Relaxed structures from a DFT study of an ordered monolayer of the phosphonic acid C12H24F3O3P (R-PO(OH)2 → RPO3H* + ½ H2, R = 12,12,12-trifluorododecyl) on bare TiN(100)

They can include metastable forms, forms that only their symmetry keeps from distorting, and reference structures, such as a clean host or a free molecule. Many lattices were held, and may come from another functional. Learned potentials proposed many of the starting structures, and made any amorphous part.

A slab (12 C, 3 F, 23 H, 12 N, 3 O, 1 P and 12 Ti atoms), relaxed in rev-vdW-DF2 with the first 12 atoms held:
66
Lattice="-3.3138 5.7992 0 -4.1423 -0.8285 0 0 0 42" pbc="T T F"
Ti -2.071 -0.414 1
N 0 0 1
Ti -4.557 1.243 1
N -2.485 1.657 1
N -4.971 3.314 1
Ti -2.9 3.728 1
N -2.071 -0.414 3.112
Ti 0 0 3.112
N -4.557 1.243 3.112
Ti -2.485 1.657 3.112
Ti -4.971 3.314 3.112
N -2.9 3.728 3.112
Ti -2.072 -0.412 5.243
Ti -4.562 1.261 5.228
Ti -2.895 3.706 5.239
N -3.314 5.797 5.246
N -2.486 1.652 5.261
N -4.971 3.32 5.261
Ti -0.001 0.002 7.24
N -4.567 1.225 7.313
N -2.891 3.746 7.337
N -2.071 -0.415 7.366
Ti -2.485 1.649 7.389
Ti -4.969 3.318 7.372
O -2.67 1.734 9.413
O -4.81 3.198 9.479
P -3.607 2.603 10.258
H -6.114 3.189 10.351
O -2.805 3.806 10.909
H -4.946 0.903 11.098
H -2.505 0.274 11.58
C -4.23 1.581 11.598
C -3.16 0.76 12.327
H -4.814 2.207 12.295
H -3.575 5.651 12.577
H -2.517 1.426 12.93
C -3.778 -0.325 13.211
H -5.329 4.232 13.181
C -6.052 4.615 13.926
H -4.455 0.137 13.955
H -3.059 3.621 13.967
H -5.462 5.242 14.621
C -2.519 4.267 14.686
H -4.856 2.246 14.762
H -2.612 1.576 15.447
H -3.288 4.641 15.391
C -5.641 2.601 15.456
C -2.115 2.235 16.184
H -5.117 3.245 16.189
H -4.445 0.228 16.33
H -2.915 2.592 16.858
C -1.107 1.423 16.997
H -5.509 5.35 17.009
C -1.733 0.243 17.739
H -4.753 1.258 17.731
H -3.249 4.855 17.972
H -2.553 0.613 18.377
C -4.048 5.276 18.608
H -5.221 3.44 18.714
H -0.254 0.179 19.311
C -4.73 4.155 19.394
F -2.807 2.743 19.522
H -5.507 4.564 20.059
C -3.8 3.354 20.263
F -4.433 2.352 20.937
F -3.169 4.125 21.202

A slab (12 C, 3 F, 23 H, 12 N, 3 O, 1 P and 12 Ti atoms), relaxed in rev-vdW-DF2 with the first 12 atoms held:
66
Lattice="-3.3138 5.7992 0 -4.1423 -0.8285 0 0 0 42" pbc="T T F"
Ti -2.071 -0.414 1
N 0 0 1
Ti -4.557 1.243 1
N -2.485 1.657 1
N -4.971 3.314 1
Ti -2.9 3.728 1
N -2.071 -0.414 3.112
Ti 0 0 3.112
N -4.557 1.243 3.112
Ti -2.485 1.657 3.112
Ti -4.971 3.314 3.112
N -2.9 3.728 3.112
Ti -4.555 1.249 5.245
N -2.484 1.655 5.248
Ti -2.901 3.744 5.231
Ti -5.383 5.362 5.235
N -0.003 0.005 5.251
N -4.969 3.309 5.268
Ti -2.486 1.66 7.246
N -2.087 -0.403 7.329
Ti -0.005 0.001 7.349
N -2.884 3.714 7.317
N -4.556 1.245 7.37
Ti -4.967 3.305 7.405
O -3.415 5.634 9.423
O -4.833 3.497 9.456
H -3.151 -0.402 10.152
P -4.39 4.74 10.235
O -2.284 -0.139 10.662
H -1.884 3.16 11.187
H -3.306 2.163 11.485
C -3.651 4.28 11.814
C -2.752 3.041 11.859
H -3.116 5.173 12.183
H -4.511 4.136 12.493
H -4.668 0.794 12.859
H -1.984 0.668 13.141
C -2.292 2.797 13.3
C -1.429 1.554 13.498
H -5.882 2.859 13.665
H -3.185 2.721 13.953
H -6.722 5.113 14.572
H -4.056 5.012 14.859
C -1.016 1.357 14.958
C -0.178 0.103 15.201
H -4.594 1.417 15.306
H -1.926 1.313 15.59
H -5.48 3.669 16.295
H -2.815 3.569 16.572
C -7.232 4.889 16.663
C -6.397 3.633 16.916
H -3.352 -0.022 17.003
H -0.687 -0.116 17.293
H -4.221 2.297 18.066
H -1.53 2.149 18.321
C -6.011 3.465 18.384
C -5.152 2.232 18.656
H -5.47 4.366 18.725
H -2.788 4.254 19
F -2.938 0.753 19.578
C -4.801 2.126 20.143
F -0.476 0.58 20.548
C -3.943 0.937 20.495
H -4.242 3.023 20.461
H -5.705 2.073 20.772
F -3.339 1.091 21.717

A slab (12 C, 3 F, 23 H, 12 N, 3 O, 1 P and 12 Ti atoms), relaxed in rev-vdW-DF2 with the first 12 atoms held:
66
Lattice="-3.3138 5.7992 0 -4.1423 -0.8285 0 0 0 42" pbc="T T F"
Ti -2.071 -0.414 1
N 0 0 1
Ti -4.557 1.243 1
N -2.485 1.657 1
N -4.971 3.314 1
Ti -2.9 3.728 1
N -2.071 -0.414 3.112
Ti 0 0 3.112
N -4.557 1.243 3.112
Ti -2.485 1.657 3.112
Ti -4.971 3.314 3.112
N -2.9 3.728 3.112
Ti -2.072 -0.407 5.244
Ti -4.56 1.259 5.23
Ti -2.894 3.705 5.235
N -3.314 5.798 5.249
N -2.486 1.652 5.269
N -4.971 3.32 5.251
Ti -4.143 -0.826 7.246
N -4.565 1.224 7.318
Ti -4.967 3.316 7.349
N -2.89 3.744 7.329
N -2.072 -0.412 7.37
Ti -2.486 1.649 7.408
O -4.817 3.201 9.424
O -2.686 1.775 9.46
P -3.573 2.753 10.236
H -6.054 3.33 10.153
O -2.814 4.069 10.661
H -1.158 1.171 11.23
H -3.599 -0.039 11.477
C -4.072 2.05 11.821
C -4.433 0.563 11.876
H -4.9 2.676 12.199
H -3.213 2.243 12.489
H -5.103 5.033 12.961
H -3.375 4.707 13.129
C -0.574 0.993 13.328
C -4.202 5.314 13.542
H -1.409 1.607 13.724
H -3.837 0.433 13.947
H -3.833 2.896 14.832
H -5.581 3.165 14.782
C -4.403 4.972 15.019
C -4.65 3.489 15.289
H -1.929 -0.231 15.43
H -3.505 5.293 15.585
H -4.125 1.093 16.532
H -1.732 2.145 16.671
C -4.726 3.158 16.778
C -4.903 1.668 17.073
H -5.553 3.727 17.249
H -3.8 3.513 17.271
H -0.077 0.115 18.356
H -1.816 0.339 18.596
C -4.812 1.361 18.567
C -0.824 0.709 18.913
H -3.833 1.716 18.942
H -5.568 1.951 19.114
F -3.287 4.003 20.031
C -0.627 0.488 20.415
H -3.788 0.044 20.728
F -5.289 4.359 20.806
C -4.01 4.843 20.841
H -1.388 1.032 21
F -3.564 4.654 22.117

A slab (24 C, 6 F, 46 H, 28 N, 6 O, 2 P and 28 Ti atoms), relaxed in rev-vdW-DF2 with the first 28 atoms held:
140
Lattice="-5.7992 7.4561 0 -5.7992 -3.3138 0 0 0 42" pbc="T T F"
Ti -6.214 -1.243 1
N -4.142 -0.829 1
Ti -2.071 -0.414 1
N 0 0 1
N -6.628 0.828 1
Ti -4.557 1.243 1
N -2.485 1.657 1
N -9.113 2.485 1
Ti -7.042 2.9 1
N -4.971 3.314 1
Ti -2.9 3.728 1
Ti -9.527 4.556 1
N -7.456 4.971 1
Ti -5.385 5.385 1
N -6.214 -1.243 3.112
Ti -4.142 -0.829 3.112
N -2.071 -0.414 3.112
Ti 0 0 3.112
Ti -6.628 0.828 3.112
N -4.557 1.243 3.112
Ti -2.485 1.657 3.112
Ti -9.113 2.485 3.112
N -7.042 2.9 3.112
Ti -4.971 3.314 3.112
N -2.9 3.728 3.112
N -9.527 4.557 3.112
Ti -7.456 4.971 3.112
N -5.385 5.385 3.112
Ti -6.192 -1.216 5.22
Ti -2.098 -0.416 5.222
N -0.007 -0.002 5.235
Ti -8.698 0.43 5.245
Ti -4.574 1.249 5.242
N -2.485 1.663 5.245
Ti -7.037 2.881 5.242
Ti -9.527 4.554 5.213
N -7.451 4.967 5.243
Ti -5.366 5.364 5.215
N -4.143 -0.825 5.257
N -6.632 0.829 5.267
N -9.109 2.488 5.258
N -4.969 3.31 5.268
Ti -2.486 1.645 7.233
Ti -7.465 4.975 7.232
Ti -5.803 7.453 7.217
N -6.227 -1.27 7.309
N -8.682 0.406 7.344
N -9.532 4.559 7.325
N -5.413 5.398 7.307
Ti -4.134 -0.848 7.389
N -2.061 -0.414 7.377
Ti -6.616 0.821 7.38
N -4.541 1.253 7.352
Ti -9.11 2.505 7.379
N -7.042 2.911 7.369
Ti -4.973 3.339 7.384
O -4.322 -0.875 9.421
O -9.365 2.508 9.395
O -6.466 0.57 9.499
O -4.833 3.562 9.504
P -5.197 0.067 10.245
H -4.564 2.181 10.228
P -4.027 4.655 10.263
H -7.742 0.652 10.357
O -4.359 1.316 10.732
H -6.27 -2.671 10.917
O -8.577 0.67 10.958
H -5.974 5.623 11.224
H -1.82 1.726 11.315
C -5.002 5.293 11.633
C -6.635 -1.94 11.664
C -5.658 -0.762 11.772
H -6.416 2.826 11.834
H -10.26 2.89 11.948
H -4.702 -1.096 12.212
H -2.183 -0.968 12.308
H -6.067 0.009 12.448
C -6.403 3.413 12.77
H -7.328 4.023 12.766
C -5.179 4.329 12.818
H -4.272 3.71 12.922
H -3.111 0.342 13.048
C -0.987 0.696 13.032
C -2.181 -0.249 13.152
H -7.821 1.026 13.249
H -5.854 -3.162 13.276
H -5.235 4.929 13.745
H -6.883 -1.834 13.809
H -9.302 4.856 13.83
H -5.498 1.829 13.919
C -6.392 2.482 13.984
C -7.636 1.618 14.163
H -8.524 2.27 14.28
C -2.185 -1.009 14.48
H -7.066 5.833 14.549
C -3.4 -1.91 14.692
H -4.323 -1.297 14.698
H -3.081 2.462 14.692
H -6.244 3.09 14.901
H -2.12 -0.284 15.314
H -6.615 0.064 15.269
H -10.497 3.185 15.346
C -7.524 0.692 15.376
C -2.94 3.105 15.583
H -3.851 3.731 15.646
H -8.207 4.098 15.953
C -9.117 4.728 15.981
H -4.151 0.644 16.154
C -10.334 3.836 16.228
H -5.448 -2.996 16.308
H -7.361 1.303 16.284
H -1.939 1.602 16.79
C -2.851 2.23 16.833
H -8.98 5.409 16.844
H -5.84 4.774 16.919
C -4.079 1.342 17.011
H -4.988 1.969 16.961
H -9.3 2.319 17.362
C -10.185 2.973 17.479
H -5.378 -1.054 17.585
H -2.727 2.874 17.726
C -5.613 5.428 17.782
H -6.496 6.075 17.932
H -6.255 0.313 18.307
C -4.094 0.547 18.319
H -9.968 3.619 18.348
C -5.355 -0.315 18.404
H -3.195 -0.091 18.39
F -6.893 2.834 18.361
H -4.514 3.909 18.897
C -5.385 4.572 19.03
H -4.056 1.237 19.18
C -6.554 3.697 19.388
F -6.623 -1.884 19.667
C -5.504 -1.08 19.691
F -7.682 4.414 19.669
F -4.441 -1.908 19.94
H -5.18 5.209 19.907
F -6.297 2.909 20.474
F -5.63 -0.263 20.777

A slab (24 C, 6 F, 46 H, 28 N, 6 O, 2 P and 28 Ti atoms), relaxed in rev-vdW-DF2 with the first 28 atoms held:
140
Lattice="-5.7992 7.4561 0 -5.7992 -3.3138 0 0 0 42" pbc="T T F"
Ti -6.214 -1.243 1
N -4.142 -0.829 1
Ti -2.071 -0.414 1
N 0 0 1
N -6.628 0.828 1
Ti -4.557 1.243 1
N -2.485 1.657 1
N -9.113 2.485 1
Ti -7.042 2.9 1
N -4.971 3.314 1
Ti -2.9 3.728 1
Ti -9.527 4.556 1
N -7.456 4.971 1
Ti -5.385 5.385 1
N -6.214 -1.243 3.112
Ti -4.142 -0.829 3.112
N -2.071 -0.414 3.112
Ti 0 0 3.112
Ti -6.628 0.828 3.112
N -4.557 1.243 3.112
Ti -2.485 1.657 3.112
Ti -9.113 2.485 3.112
N -7.042 2.9 3.112
Ti -4.971 3.314 3.112
N -2.9 3.728 3.112
N -9.527 4.557 3.112
Ti -7.456 4.971 3.112
N -5.385 5.385 3.112
Ti -6.235 -1.241 5.237
N -4.142 -0.83 5.243
Ti -2.051 -0.395 5.215
Ti -8.68 0.416 5.239
Ti -4.559 1.245 5.238
Ti -7.056 2.877 5.22
N -4.971 3.317 5.249
Ti -9.547 4.539 5.22
N -7.455 4.97 5.238
Ti -5.363 5.4 5.224
N -5.799 -3.31 5.26
N -6.622 0.827 5.27
N -2.493 1.658 5.255
N -9.11 2.482 5.255
Ti -4.149 -0.829 7.23
Ti -4.964 3.315 7.243
Ti -7.454 4.971 7.217
N -6.204 -1.228 7.336
N -2.082 -0.442 7.312
N -7.023 2.92 7.32
N -2.911 3.718 7.332
N -9.519 4.574 7.347
Ti -6.634 0.843 7.389
N -4.561 1.241 7.377
Ti -2.482 1.629 7.352
Ti -9.122 2.51 7.383
Ti -11.587 4.131 7.388
N -5.391 5.374 7.354
O -0.141 0.082 9.42
O -8.936 2.528 9.399
O -2.365 1.408 9.457
O -6.888 0.939 9.556
H -3.054 2.656 10.073
P -8.211 1.448 10.196
P -1.145 0.869 10.252
H -6.363 -0.353 10.435
O -3.408 3.545 10.431
O -6.252 -1.209 10.977
H -7.804 6.299 11.005
C -1.741 -0.227 11.545
H -3.709 0.68 11.682
H -7.329 3.078 11.651
C -7.896 2.147 11.829
H -10.009 2.671 11.86
H -0.884 -0.48 12.194
H -3.87 -1.684 12.417
C -2.945 0.256 12.36
H -7.238 1.466 12.398
C -9.216 2.413 12.587
H -3.841 3.619 12.845
H -2.64 1.07 13.044
C -3.562 -0.906 13.141
H -9.095 3.305 13.226
H -5.991 4.796 13.226
H -5.521 -0.022 13.345
C -3.858 4.542 13.451
H -2.791 -1.37 13.788
H -5.707 -2.459 13.861
C -4.772 -0.522 13.988
C -5.252 4.722 14.049
H -8.921 1.086 14.267
H -5.624 2.626 14.433
H -5.306 5.685 14.596
C -5.413 -1.74 14.651
H -4.476 0.215 14.76
H -7.793 3.857 14.777
H -7.399 -0.916 14.897
C -5.66 3.585 14.985
H -4.654 -2.263 15.268
H -1.729 -0.069 15.379
C -6.63 -1.419 15.515
C -7.05 3.77 15.592
H -4.912 3.495 15.798
H -7.376 1.669 16.001
H -7.09 4.733 16.139
C -1.433 0.651 16.168
H -6.347 -0.689 16.3
H -9.605 2.768 16.251
H -3.427 1.437 16.472
C -7.462 2.638 16.531
H -0.651 0.135 16.762
H -3.516 -1.029 16.938
C -2.634 0.942 17.067
C -8.879 2.791 17.086
H -6.746 2.586 17.376
H -8.978 3.787 17.557
H -3.344 4.028 17.634
C -3.196 -0.317 17.724
H -2.341 1.666 17.849
H -5.587 5.19 17.908
H -5.157 0.517 18.119
C -9.23 1.712 18.109
H -2.392 -0.825 18.29
H -5.351 -1.966 18.421
C -4.368 -0.035 18.663
C -4.827 5.187 18.711
H -8.483 1.728 18.923
C -4.955 -1.33 19.231
H -5.172 3.087 19.205
H -4.899 6.163 19.223
H -4.031 0.614 19.49
F -7.518 4.339 19.541
F -7.095 -0.345 19.67
C -5.141 4.068 19.708
H -4.181 -1.911 19.761
C -6.079 -1.107 20.207
C -6.456 4.245 20.419
H -4.364 4.011 20.488
F -0.854 1.026 20.599
F -6.739 3.195 21.247
F -6.493 5.378 21.18
F -5.673 -0.462 21.338
